Computed values

* CuSi (Immm, orthorhombic): r²SCAN per-atom electron population of the occupied Cu(3d) states 9.7, centre of gravity of the occupied Cu 3d states with respect to the Fermi energy -4.13 eV, per-atom electron population of the occupied Si(3p) states 3.1, centre of gravity of the occupied Si 3p states with respect to the Fermi energy -4.50 eV
* Pd3Te2 (Ibam, orthorhombic): r²SCAN per-atom electron population of the occupied Pd(4d) states 9.2, centre of gravity of the occupied Pd 4d states with respect to the Fermi energy -3.07 eV, per-atom electron population of the occupied Te(5s) states 1.8, centre of gravity of the occupied Te 5s states with respect to the Fermi energy -12.13 eV, per-atom electron population of the occupied Te(5p) states 4.1, centre of gravity of the occupied Te 5p states with respect to the Fermi energy -4.27 eV
* Ge2ON2 (Cmc21): r²SCAN per-atom electron population of the occupied N(2p) states 4.4, occupied N 2p band center relative to the valence band maximum -3.00 eV
* KPrTe4 (P4/nbm, tetragonal): r²SCAN+rVV10 per-atom electron population of the occupied K(3p) states 6.0, occupied K 3p band center relative to the valence band maximum -14.55 eV, per-atom electron population of the occupied Pr(5d) states 2.0, per-atom electron population of the occupied Te(5s) states 1.8, occupied Te 5s band center relative to the valence band maximum -11.30 eV, per-atom electron population of the occupied Te(5p) states 4.4
* F4MnPb (C2/c, monoclinic): r²SCAN+U per-atom electron population of the occupied F(2p) states 5.7, occupied F 2p band center relative to the valence band maximum -4.23 eV
* CoInRuSc (F-43m, cubic): r²SCAN per-atom electron population of the occupied Sc(3d) states 1.8, centre of gravity of the occupied Sc 3d states with respect to the Fermi energy -1.87 eV, per-atom electron population of the occupied Co(3d) states 7.8, centre of gravity of the occupied Co 3d states with respect to the Fermi energy -1.60 eV, per-atom electron population of the occupied Ru(4d) states 7.6, centre of gravity of the occupied Ru 4d states with respect to the Fermi energy -1.54 eV
* Fr2O7SrTa2 (I4/mmm, tetragonal): r²SCAN per-atom electron population of the occupied Ta(5d) states 2.4, occupied Ta 5d band center relative to the valence band maximum -3.62 eV, per-atom electron population of the occupied O(2p) states 5.0, occupied O 2p band center relative to the valence band maximum -2.19 eV
* AlO7RbSe2 (R-3m, rhombohedral): r²SCAN per-atom electron population of the occupied O(2p) states 4.9, occupied O 2p band center relative to the valence band maximum -2.71 eV
* Cu2Ga (P-62m, hexagonal): r²SCAN per-atom electron population of the occupied Cu(3d) states 9.7, centre of gravity of the occupied Cu 3d states with respect to the Fermi energy -3.63 eV, per-atom electron population of the occupied Ga(4s) states 1.2, centre of gravity of the occupied Ga 4s states with respect to the Fermi energy -7.44 eV, per-atom electron population of the occupied Ga(4p) states 2.8, centre of gravity of the occupied Ga 4p states with respect to the Fermi energy -4.38 eV
* In2RuSc (Cmcm, orthorhombic): r²SCAN per-atom electron population of the occupied Sc(3d) states 1.7, centre of gravity of the occupied Sc 3d states with respect to the Fermi energy -2.00 eV, per-atom electron population of the occupied Ru(4d) states 7.5, centre of gravity of the occupied Ru 4d states with respect to the Fermi energy -1.90 eV, per-atom electron population of the occupied In(5s) states 1.1, centre of gravity of the occupied In 5s states with respect to the Fermi energy -5.94 eV
* CoPd5Se12 (C2/m): r²SCAN+rVV10 per-atom electron population of the occupied Co(3d) states 7.7, centre of gravity of the occupied Co 3d states with respect to the Fermi energy -1.69 eV, per-atom electron population of the occupied Pd(4d) states 8.7, centre of gravity of the occupied Pd 4d states with respect to the Fermi energy -4.09 eV, per-atom electron population of the occupied Se(4p) states 4.3, centre of gravity of the occupied Se 4p states with respect to the Fermi energy -3.38 eV
* CaIn5Ni2 (Immm, orthorhombic): r²SCAN per-atom electron population of the occupied Ni(3d) states 9.0, centre of gravity of the occupied Ni 3d states with respect to the Fermi energy -1.71 eV, per-atom electron population of the occupied In(5s) states 1.1, centre of gravity of the occupied In 5s states with respect to the Fermi energy -5.70 eV, per-atom electron population of the occupied In(5p) states 2.3, centre of gravity of the occupied In 5p states with respect to the Fermi energy -3.26 eV